monoclinic nickel diphosphide, 300 K by DFT (r2SCAN) => phonon thermal conductivity (κph) 45 W m⁻¹ K⁻¹, lattice thermal conductivity without isotope scattering 47 W m⁻¹ K⁻¹, κ_lat (grain size 100 nm) 20 W m⁻¹ K⁻¹, lattice thermal diffusivity 19 mm²/s, volumetric heat capacity at constant volume 2.33 MJ/(m³ K), anharmonic phonon line width in % of frequency (heat-capacity-weighted average) 0.33
Mg₆ZrO₈ (Fm3̄m), 600 K by DFT (r2SCAN) => phonon thermal conductivity (κph) 4.3 W m⁻¹ K⁻¹, lattice thermal conductivity without isotope scattering 4.3 W m⁻¹ K⁻¹, κ_lat (grain size 100 nm) 3.5 W m⁻¹ K⁻¹, lattice thermal diffusivity 1.2 mm²/s, volumetric heat capacity at constant volume 3.66 MJ/(m³ K), anharmonic phonon line width in % of frequency (heat-capacity-weighted average) 6.3
RbY₃F₁₀ (Fm3̄m), 300 K by DFT (r2SCAN) => phonon thermal conductivity (κph) 3.2 W m⁻¹ K⁻¹, lattice thermal conductivity without isotope scattering 3.2 W m⁻¹ K⁻¹, κ_lat (grain size 100 nm) 2.4 W m⁻¹ K⁻¹, lattice thermal diffusivity 1.2 mm²/s, volumetric heat capacity at constant volume 2.60 MJ/(m³ K), anharmonic phonon line width in % of frequency (heat-capacity-weighted average) 2.6
CaMnO₂ (Pmmn), 300 K by r²SCAN+U => a-axis lattice thermal conductivity 5.7 W m⁻¹ K⁻¹, κL along b 4.5 W m⁻¹ K⁻¹, c-axis phonon thermal conductivity kph 3.9 W m⁻¹ K⁻¹
ZnMnTi₂O₆ (R3), 300 K by r²SCAN+U => a-axis lattice thermal conductivity 5.9 W m⁻¹ K⁻¹, κL along b 5.9 W m⁻¹ K⁻¹, c-axis phonon thermal conductivity kph 4.7 W m⁻¹ K⁻¹
PtSi₃P₂ (P1), 600 K by DFT (r2SCAN) => phonon thermal conductivity (κph) 13 W m⁻¹ K⁻¹, lattice thermal conductivity without isotope scattering 13 W m⁻¹ K⁻¹, κ_lat (grain size 100 nm) 5.3 W m⁻¹ K⁻¹, lattice thermal diffusivity 5.5 mm²/s, volumetric heat capacity at constant volume 2.29 MJ/(m³ K), anharmonic phonon line width in % of frequency (heat-capacity-weighted average) 0.84
β-zinc tetraborate, 300 K by DFT (r2SCAN) => phonon thermal conductivity (κph) 24 W m⁻¹ K⁻¹, lattice thermal conductivity without isotope scattering 24 W m⁻¹ K⁻¹, κ_lat (grain size 100 nm) 11 W m⁻¹ K⁻¹, lattice thermal diffusivity 8.6 mm²/s, volumetric heat capacity at constant volume 2.76 MJ/(m³ K), anharmonic phonon line width in % of frequency (heat-capacity-weighted average) 0.76
Sr₂Ag(BO₃)₂ (C2/m), 300 K by DFT (r2SCAN) => phonon thermal conductivity (κph) 2.6 W m⁻¹ K⁻¹, lattice thermal conductivity without isotope scattering 2.6 W m⁻¹ K⁻¹, κ_lat (grain size 100 nm) 2.1 W m⁻¹ K⁻¹, lattice thermal diffusivity 1.1 mm²/s, volumetric heat capacity at constant volume 2.31 MJ/(m³ K), anharmonic phonon line width in % of frequency (heat-capacity-weighted average) 3.5
Ca₂Mo₃O₈ (P6₃mc), 300 K by r²SCAN+U => phonon thermal conductivity (κph) 6.7 W m⁻¹ K⁻¹, lattice thermal conductivity without isotope scattering 6.8 W m⁻¹ K⁻¹, κ_lat (grain size 100 nm) 4.3 W m⁻¹ K⁻¹, lattice thermal diffusivity 2.9 mm²/s, volumetric heat capacity at constant volume 2.31 MJ/(m³ K), anharmonic phonon line width in % of frequency (heat-capacity-weighted average) 1.6
ZnMnCr₂O₆ (R3), 600 K by r²SCAN+U => phonon thermal conductivity (κph) 5.9 W m⁻¹ K⁻¹, lattice thermal conductivity without isotope scattering 5.9 W m⁻¹ K⁻¹, κ_lat (grain size 100 nm) 4.1 W m⁻¹ K⁻¹, lattice thermal diffusivity 1.5 mm²/s, volumetric heat capacity at constant volume 3.89 MJ/(m³ K), anharmonic phonon line width in % of frequency (heat-capacity-weighted average) 2.1
β-zirconium nitride iodide, 300 K by r²SCAN+rVV10 => a-axis lattice thermal conductivity 16 W m⁻¹ K⁻¹, κL along b 16 W m⁻¹ K⁻¹, c-axis phonon thermal conductivity kph 1.7 W m⁻¹ K⁻¹
Gd2ZrO5 (Cmcm), at 300 K by DFT (r2SCAN) => a-axis lattice thermal conductivity 9.8 W m⁻¹ K⁻¹, κL along b 6.5 W m⁻¹ K⁻¹, c-axis phonon thermal conductivity kph 11 W m⁻¹ K⁻¹
Ba₂CdS₃ (Pnma), 300 K by r²SCAN+rVV10 => a-axis lattice thermal conductivity 1.8 W m⁻¹ K⁻¹, κL along b 2.7 W m⁻¹ K⁻¹, c-axis phonon thermal conductivity kph 1.5 W m⁻¹ K⁻¹
NiSnF₆ (R3̄), 300 K by r²SCAN+U => phonon thermal conductivity (κph) 7.3 W m⁻¹ K⁻¹, lattice thermal conductivity without isotope scattering 7.3 W m⁻¹ K⁻¹, κ_lat (grain size 100 nm) 5.4 W m⁻¹ K⁻¹, lattice thermal diffusivity 2.7 mm²/s, volumetric heat capacity at constant volume 2.65 MJ/(m³ K), anharmonic phonon line width in % of frequency (heat-capacity-weighted average) 2.5
SrZnCoF6 (P-31c), at 300 K by r²SCAN+U => phonon thermal conductivity (κph) 3.4 W m⁻¹ K⁻¹, lattice thermal conductivity without isotope scattering 3.4 W m⁻¹ K⁻¹, κ_lat (grain size 100 nm) 2.7 W m⁻¹ K⁻¹, lattice thermal diffusivity 1.3 mm²/s, volumetric heat capacity at constant volume 2.55 MJ/(m³ K), anharmonic phonon line width in % of frequency (heat-capacity-weighted average) 3.8
4H-aluminum nitride, 300 K by DFT (r2SCAN) => phonon thermal conductivity (κph) 240 W m⁻¹ K⁻¹, lattice thermal conductivity without isotope scattering 240 W m⁻¹ K⁻¹, κ_lat (grain size 100 nm) 85 W m⁻¹ K⁻¹, lattice thermal diffusivity 100 mm²/s, volumetric heat capacity at constant volume 2.38 MJ/(m³ K), anharmonic phonon line width in % of frequency (heat-capacity-weighted average) 0.18; vs lab value: AlN (hexagonal, P63mc): thermal conductivity 285 W/(m K)
Ca₃Ir(CN)₃ (P6₃/m), 300 K by DFT (r2SCAN) => a-axis lattice thermal conductivity 1.7 W m⁻¹ K⁻¹, κL along b 1.7 W m⁻¹ K⁻¹, c-axis phonon thermal conductivity kph 3.3 W m⁻¹ K⁻¹
β-ferrous sulfate, 600 K by r²SCAN+U => phonon thermal conductivity (κph) 1.5 W m⁻¹ K⁻¹, lattice thermal conductivity without isotope scattering 1.5 W m⁻¹ K⁻¹, κ_lat (grain size 100 nm) 1.4 W m⁻¹ K⁻¹, lattice thermal diffusivity 0.50 mm²/s, volumetric heat capacity at constant volume 2.98 MJ/(m³ K), anharmonic phonon line width in % of frequency (heat-capacity-weighted average) 6.5
SrCaZnSbAs (Cmc2₁), 300 K by r²SCAN+rVV10 => phonon thermal conductivity (κph) 2.4 W m⁻¹ K⁻¹, lattice thermal conductivity without isotope scattering 2.4 W m⁻¹ K⁻¹, κ_lat (grain size 100 nm) 1.8 W m⁻¹ K⁻¹, lattice thermal diffusivity 1.7 mm²/s, volumetric heat capacity at constant volume 1.46 MJ/(m³ K), anharmonic phonon line width in % of frequency (heat-capacity-weighted average) 1.4
Ca₅Si₂N₆ (C2/m), 600 K by DFT (r2SCAN) => phonon thermal conductivity (κph) 1.5 W m⁻¹ K⁻¹, lattice thermal conductivity without isotope scattering 1.5 W m⁻¹ K⁻¹, κ_lat (grain size 100 nm) 1.5 W m⁻¹ K⁻¹, lattice thermal diffusivity 0.56 mm²/s, volumetric heat capacity at constant volume 2.68 MJ/(m³ K), anharmonic phonon line width in % of frequency (heat-capacity-weighted average) 7.1
brownmillerite Ca₂MnGaO₅ (Pnma), 300 K by r²SCAN+U => a-axis lattice thermal conductivity 4.1 W m⁻¹ K⁻¹, κL along b 3.3 W m⁻¹ K⁻¹, c-axis phonon thermal conductivity kph 4.1 W m⁻¹ K⁻¹
Ca₂Sn₃O₈ (P6₃mc), 300 K by DFT (r2SCAN) => phonon thermal conductivity (κph) 6.4 W m⁻¹ K⁻¹, lattice thermal conductivity without isotope scattering 6.5 W m⁻¹ K⁻¹, κ_lat (grain size 100 nm) 4.0 W m⁻¹ K⁻¹, lattice thermal diffusivity 2.8 mm²/s, volumetric heat capacity at constant volume 2.26 MJ/(m³ K), anharmonic phonon line width in % of frequency (heat-capacity-weighted average) 1.5
AgPdF₆ (P1̄), 300 K by DFT (r2SCAN) => phonon thermal conductivity (κph) 2.9 W m⁻¹ K⁻¹, lattice thermal conductivity without isotope scattering 2.9 W m⁻¹ K⁻¹, κ_lat (grain size 100 nm) 2.4 W m⁻¹ K⁻¹, lattice thermal diffusivity 1.1 mm²/s, volumetric heat capacity at constant volume 2.61 MJ/(m³ K), anharmonic phonon line width in % of frequency (heat-capacity-weighted average) 3.9
Rb₃BS₃ (P2₁/c), 300 K by r²SCAN+rVV10 => phonon thermal conductivity (κph) 0.51 W m⁻¹ K⁻¹, lattice thermal conductivity without isotope scattering 0.51 W m⁻¹ K⁻¹, κ_lat (grain size 100 nm) 0.46 W m⁻¹ K⁻¹, lattice thermal diffusivity 0.41 mm²/s, volumetric heat capacity at constant volume 1.25 MJ/(m³ K), anharmonic phonon line width in % of frequency (heat-capacity-weighted average) 6.4